| Formula | Space group | Case | Functional | Remark | Result |
|---|---|---|---|---|---|
| Ti₄CN₃ | #65 | -1.6% uniaxial deformation along [010] | DFT (r2SCAN) | - | electronic DOS in a window of about ±0.2 eV centered on the Fermi energy 0.359 states/eV per atom; strain energy E_s 4.403 meV atom⁻¹; uniaxial normal stress (compression negative) -8.921 GPa |
| TaW₄Cr₄ | #139 | at 12 gigapascals | vdW-DF-cx | - | electronic DOS in a window of about ±0.2 eV centered on the Fermi energy 0.548 states/eV per atom |
| Lu2SnO | P4/nmm | +4.5% uniaxial strain along [110], other dimensions held | DFT-PBEsol | - | electronic DOS in a window of about ±0.2 eV centered on the Fermi energy 0.162 states/eV per atom; strain energy E_s 23.66 meV atom⁻¹; uniaxial normal stress (compression negative) 8.178 GPa |
| LaNiSn2 | Cmcm | - | optB88-vdW | - | electronic DOS in a window of about ±0.2 eV centered on the Fermi energy 0.492 states/eV per atom |
| SnMoSSe₃ | #6 | - | DFT (r2SCAN) | - | electronic DOS in a window of about ±0.2 eV centered on the Fermi energy 0.324 states/eV per atom |
| InTe₂ | #194 | - | r2SCAN+D3(BJ) | - | electronic DOS in a window of about ±0.2 eV centered on the Fermi energy 0.508 states/eV per atom; E − E(Cmcm) 155.1 meV atom⁻¹ |
| Rh₂AuGe | #225 | - | DFT (LDA) | - | electronic DOS in a window of about ±0.2 eV centered on the Fermi energy 0.637 states/eV per atom; average Fermi velocity 3.767 10⁵ m/s |
| delta-AuSn | #194 | - | DFT (r2SCAN) | - | electronic DOS in a window of about ±0.2 eV centered on the Fermi energy 0.316 states/eV per atom; average Fermi velocity 12.05 10⁵ m/s |
| Sr₃N₂ (tristrontium dinitride) | #164 | - | hybrid DFT (HSE06) | - | electronic DOS in a window of about ±0.2 eV centered on the Fermi energy 0.505 states/eV per atom |
| Ti₄CrMoPt₂ | #123 | cell parameters taken from Ti₄CrMoCo₂ | DFT (r2SCAN) | doubtful: the cells may be in different spin or electronic states, so their differences needn't come from the stated change | electronic DOS in a window of about ±0.2 eV centered on the Fermi energy 0.602 states/eV per atom; Voigt–Reuss–Hill shear modulus 69.85 GPa; E_Hill 191.0 GPa; elastic tensor component C11 349.6 GPa; elastic tensor component C12 204.5 GPa; elastic tensor component C13 168.7 GPa |
| Ca₄Ni₄Al | #12 | +0.75% biaxial strain parallel to (010) | hybrid DFT (HSE06) | - | electronic DOS in a window of about ±0.2 eV centered on the Fermi energy 0.378 states/eV per atom; strain energy E_s 0.728 meV atom⁻¹; average in-plane stress (tensile positive) 0.730 GPa |
| Cd₅S₂SeTe₂ | #107 | at 2 gigapascals | DFT-PBEsol | - | electronic DOS in a window of about ±0.2 eV centered on the Fermi energy 0.194 states/eV per atom |
| Zr₄GaSi | #97 | at 3 gigapascals | hybrid DFT (HSE06) | - | electronic DOS in a window of about ±0.2 eV centered on the Fermi energy 0.583 states/eV per atom |
| AuAl₈ | #139 | -0.75% biaxial strain parallel to (100) | DFT (r2SCAN) | - | electronic DOS in a window of about ±0.2 eV centered on the Fermi energy 0.304 states/eV per atom; strain energy E_s 1.050 meV atom⁻¹; average in-plane stress (tensile positive) -1.545 GPa |
| Hf3IrAu2Al3 | P-62m | at 12 GPa | vdW-DF-C09 | - | electronic DOS in a window of about ±0.2 eV centered on the Fermi energy 0.467 states/eV per atom |
| Sc₄AlInSi₄ | #83 | [110], [001] shear strain component = +2.25% | DFT (r2SCAN) | - | electronic DOS in a window of about ±0.2 eV centered on the Fermi energy 0.334 states/eV per atom; strain energy E_s 2.562 meV atom⁻¹; shear component of the stress tensor 2.030 GPa |
| AsSe | F-43m | at 4.5 GPa | vdW-DF-C09 | - | electronic DOS in a window of about ±0.2 eV centered on the Fermi energy 0.629 states/eV per atom; average Fermi velocity 7.245 10⁵ m/s; H − H(Cmc21) 550.2 meV atom⁻¹ |
| NbMo₂S₃Se₃ | #156 | +1% uniaxial deformation along [11̄00] | HSE06+D3(BJ) | - | electronic DOS in a window of about ±0.2 eV centered on the Fermi energy 0.208 states/eV per atom |
| Cd₂Sn₂STe₃ | #99 | - | LDA (VWN) | - | electronic DOS in a window of about ±0.2 eV centered on the Fermi energy 0.292 states/eV per atom |
| Sr₃IrO₆ | #225 | - | PBEsol+SOC | - | electronic DOS in a window of about ±0.2 eV centered on the Fermi energy 0.537 states/eV per atom; largest on-site spin moment 0.032 Bohr magnetons |
| AgSb2Se4 | R-3m | - | rev-vdW-DF2 | doubtful | electronic DOS in a window of about ±0.2 eV centered on the Fermi energy 0.465 states/eV per atom |
| NbSn2S2Se4 | P3m1 | -1.2% biaxial strain in the (0001) plane | SCAN+rVV10 | - | electronic DOS in a window of about ±0.2 eV centered on the Fermi energy 0.520 states/eV per atom; strain energy E_s 3.280 meV atom⁻¹; average in-plane stress (tensile positive) -2.026 GPa |
| In₆GaBi | #123 | +3% (100) biaxial strain, out-of-plane dimension fixed | DFT (r2SCAN) | - | electronic DOS in a window of about ±0.2 eV centered on the Fermi energy 0.452 states/eV per atom; average in-plane stress (tensile positive) 2.193 GPa |
| RuNiCu5Al | Pmm2 | - | LAK | - | electronic DOS in a window of about ±0.2 eV centered on the Fermi energy 0.715 states/eV per atom |
| ordered YAs₀.₂₅Sb₀.₇₅ | #65 | - | hybrid DFT (HSE06) | - | electronic DOS in a window of about ±0.2 eV centered on the Fermi energy 0.083 states/eV per atom |
| TaCoGe₂ | #129 | - | vdW-DF2 | - | electronic DOS in a window of about ±0.2 eV centered on the Fermi energy 0.617 states/eV per atom |
| Mg₄LaAl₃ | #123 | -3% biaxial strain parallel to (100) | DFT (r2SCAN) | - | electronic DOS in a window of about ±0.2 eV centered on the Fermi energy 0.322 states/eV per atom; strain energy E_s 14.31 meV atom⁻¹; average in-plane stress (tensile positive) -3.318 GPa |
| AgGe2P3 | Imm2 | - | DFT-PBEsol | - | electronic DOS in a window of about ±0.2 eV centered on the Fermi energy 0.119 states/eV per atom; Voigt–Reuss–Hill shear modulus 36.16 GPa; E_Hill 94.01 GPa; Hill-averaged Poisson ratio 0.300; longitudinal sound speed in the polycrystalline material 5.225 km s⁻¹; shear sound speed (polycrystalline) 2.793 km s⁻¹ |
| TaTiCo₆ | #25 | +2% (001) biaxial strain, out-of-plane dimension fixed | DFT-PBEsol | - | electronic DOS in a window of about ±0.2 eV centered on the Fermi energy 1.161 states/eV per atom; spin polarization near E_F -53.77 %; largest on-site spin moment 1.025 Bohr magnetons; strain energy E_s 15.12 meV atom⁻¹; average in-plane stress (tensile positive) 9.991 GPa |
| SiGa | #119 | - | DFT-PBEsol | - | electronic DOS in a window of about ±0.2 eV centered on the Fermi energy 0.432 states/eV per atom |
| Y₄Zn₄AlPb | #83 | -2.4% biaxial strain parallel to (100) | hybrid DFT (HSE06) | - | electronic DOS in a window of about ±0.2 eV centered on the Fermi energy 0.419 states/eV per atom; strain energy E_s 12.39 meV atom⁻¹; average in-plane stress (tensile positive) -3.649 GPa |
| Pr2ZrO2 | I4/mmm | - | MS1 | doubtful: the cells may be in different spin or electronic states, so their differences needn't come from the stated change | electronic DOS in a window of about ±0.2 eV centered on the Fermi energy 1.494 states/eV per atom |